{"compound": "wurtzite GaN", "system": "N vacancy neighboring Ga-site In (V_{N}–In_{Ga}), charge 0, spin 1/2, about Cs symmetry, nucleus: Ga with 3 N at 1.95 Å, with the most spin", "method": "DD-PBE0 on HSE06 geometries", "⁶⁹Ga nuclear quadrupole coupling eQV_zz/h [MHz]": 25.1, "spin density integrated over the atom's Voronoi cell [electrons]": 0.235}